Fe2MnNi9 (P4/mmm)
functional: MS2
mean density of states in a window of roughly ±0.4 eV centred on E_F: 0.521 states/eV per atom
spin polarization near the Fermi level: -35.19 %
maximum local spin moment: 3.635 μ_B

rock-salt HgS (Fm-3m), initial structure: rock salt
functional: DFT-LDA
mean density of states in a window of roughly ±0.4 eV centred on E_F: 0.387 states/eV per atom